Computed values

Mo₂C (Pbcn, #60), Hf_Mo center; optB86b-vdW on r²SCAN geometries (remark: not checked against measurements); solution energy of Hf relative to bulk Hf and bulk Mo -1.00 eV
IrSi (Pnma, #62), Mn_Si center; RPBE on r²SCAN geometries (remark: not checked against measurements); solution energy of Mn relative to bulk Mn and bulk Si 2.02 eV